Calculated properties

crystal, system, functional, remark, result
conversion of an adsorbed C5 ring to adsorbed CCCCC on Mo(110), ring-C5: a ring of bare carbon atoms, RPBE//rev-vdW-DF2, -, reaction barrier measured from the adsorbed reactant 0.37 eV
reaction Ru(cod)(CO)* → Ru(cod)* + CO* on Ru(0001), "cod: 1,5-cyclooctadiene", optB88-vdW//rev-vdW-DF2, the same calculation in rev-vdW-DF2 missed its lab check; an earlier saddle may be higher, reaction barrier measured from the adsorbed reactant 0.31 eV
the reaction SiH2OC(CH3)(CHC(CH3)(O))* → acac* + SiH2* on Co/Si-terminated CoSi(100), acac: acetylacetonate, optB88-vdW//rev-vdW-DF2, the same calculation in rev-vdW-DF2 missed its lab check; further bonds break past the saddle, reaction barrier measured from the adsorbed reactant 1.20 eV
reaction Hhfac* → hfac* + H* on Ir(211), "Hhfac: hexafluoroacetylacetone (enol), hfac: hexafluoroacetylacetonate", rev-vdW-DF2, this method missed its lab check, reaction barrier measured from the adsorbed reactant 0.78 eV; transition-state energy referenced to the vapor-phase reactant -1.63 eV
surface reaction CH3C(C)O_ads → CH3CO_ads + C_ads over Rh(111), -, RPBE//rev-vdW-DF2, -, reaction barrier measured from the adsorbed reactant 0.64 eV
amidinate ligand loss Al(Me-amd)I2* → AlI2* + Me-amd* on mixed Al/Co-terminated CoAl(110), "Me-amd: N,N'-dimethylacetamidinate", r²SCAN+rVV10//rev-vdW-DF2, "the same calculation in rev-vdW-DF2 missed its lab check; an adsorbate has partly split; the energy of spin polarization is rev-vdW-DF2's; close to its periodic image, so may depend on the cell's size; only an estimate, as no saddle converged; the slab's lower magnetic state isn't used; further bonds break past the saddle", reaction barrier measured from the adsorbed reactant 2.84 eV
"elementary step *SiBrCl2 → *SiBrCl + *Cl on the Si/Ti-terminated (131) facet of TiSi2 (C54 structure, a < b < c)", -, optB88-vdW//rev-vdW-DF2, the same calculation in rev-vdW-DF2 missed its lab check, reaction barrier measured from the adsorbed reactant 0.16 eV